DFT results

Mo substituting for Si (site 5 of 5) in 15R-SiC (R3m) (5% Mo) was studied in r2SCANh, where its calculated electronic gap between occupied and empty levels equals 0.992 eV, its total magnetic moment per cell equals 2 μ_B and its largest local magnetic moment (spin contribution) equals 1.114 μ_B.

Within HSE06, Ge substituting for In in InAsS (P21/m) (1 in 8) is found to have a calculated electronic gap between occupied and empty levels of 0.000 eV.

Within optB86b-vdW, a neutral Sb-on-As antisite (site 3 of 7) in Ga7AlAs7Sb (R3m) (48-atom cell) is found to have a calculated electronic gap between occupied and empty levels of 0.000 eV.

Within PBEsol, ordered Mg0.25Hg0.75Te (#215) is found to have a calculated electronic gap between occupied and empty levels of 0.000 eV.

Within r2SCAN0, In substituting for V in MoVTe4 (P-3m1) (1 in 6) (remark: doubtful: the moment doesn't fit the electron count, so bands are partly filled on this k-mesh) is found to have a calculated electronic gap between occupied and empty levels of 0.000 eV, a total magnetic moment per cell of 8.5 μ_B and a largest local magnetic moment (spin contribution) of 2.357 μ_B.

Within HSE06, Cd incorporated on the Ru sublattice (CdRu) in Ru3Sn7 (#229) (site fraction 1/12) is found to have a calculated electronic gap between occupied and empty levels of 0.000 eV.

Within r2SCAN, P substituting for Te in LaBiTe (P4/nmm) (1 in 8) is found to have a calculated electronic gap between occupied and empty levels of 0.000 eV.

Within r2SCAN+rVV10, a neutral Si-site vacancy (VSi) (next to 1 Ge and 3 Si) in ordered Ge0.25Si0.75 (#59) (32 atoms per supercell) is found to have a calculated electronic gap between occupied and empty levels of 0.000 eV.